Computed values

Q: What does RPBE on rescaled r2SCAN geometries give for migration of the Br interstitial in tantalum nitride (P-62m, No. 189) (host N pushed off its site and replaced by Br in the relaxed initial state) (remark: not checked against measurements; the small cell strains the interstitial, raising its energy; the small cell strains the saddle, raising its energy; a lower path may have been missed)?
A: The migration barrier for diffusion in three dimensions (without zero-point energy) is 4.34 eV and the migration barrier for diffusion in three dimensions (with zero-point energy from r2SCAN) is 4.33 eV.

Task: estimate the RPBE on rescaled r2SCAN geometries result for migration of the Cl interstitial in iridium monosilicide (Pnma, No. 62) (remark: not checked against measurements; the small cell strains the interstitial, raising its energy; the small cell strains the saddle, raising its energy).
Answer: migration barrier for diffusion in three dimensions (without zero-point energy) 1.17 eV and migration barrier for diffusion in three dimensions (with zero-point energy from r2SCAN) 1.16 eV

Task: estimate the RPBE on rescaled r2SCAN geometries result for migration of the N interstitial in vanadium disilicide (P6222, No. 180) (remark: not checked against measurements).
Answer: migration barrier for diffusion in three dimensions (without zero-point energy) 0.92 eV and migration barrier for diffusion in three dimensions (with zero-point energy from r2SCAN) 0.88 eV

Q: What does DFT-r2SCAN give for migration of the C interstitial in pentatitanium trisilicide (P63/mcm, No. 193) (remark: not checked against measurements; a lower path may have been missed)?
A: The migration barrier for diffusion in three dimensions (without zero-point energy) is 3.87 eV and the migration barrier for diffusion in three dimensions (with zero-point energy) is 3.85 eV.

Task: estimate the DFT-r2SCAN result for B migration by the interstitial mechanism in WC (P-6m2) (on the way B takes a site of C and pushes that atom out) (remark: not checked against measurements; a lower path may have been missed).
Answer: migration barrier for diffusion in three dimensions (without zero-point energy) 5.44 eV and migration barrier for diffusion in three dimensions (with zero-point energy) 5.42 eV

Q: What does PBEsol on rescaled r2SCAN geometries give for migration of the P interstitial in palladium (Fm-3m, No. 225) (remark: not checked against measurements; run without spin, though r2SCAN would give the crystal moments)?
A: The migration barrier for diffusion in three dimensions (without zero-point energy) is 1.51 eV and the migration barrier for diffusion in three dimensions (with zero-point energy from r2SCAN) is 1.48 eV.

Task: estimate the RPBE on rescaled r2SCAN geometries result for migration of the S interstitial in molybdenum disilicide (I4/mmm, No. 139) (remark: not checked against measurements).
Answer: migration barrier for diffusion in three dimensions (without zero-point energy) 1.17 eV and migration barrier for diffusion in three dimensions (with zero-point energy from r2SCAN) 1.13 eV

Task: estimate the r2SCAN+rVV10 on rescaled r2SCAN geometries result for migration of the F interstitial in dimolybdenum carbide (Pbcn, No. 60) (remark: not checked against measurements).
Answer: migration barrier for diffusion in three dimensions (without zero-point energy) 1.95 eV and migration barrier for diffusion in three dimensions (with zero-point energy from r2SCAN) 1.97 eV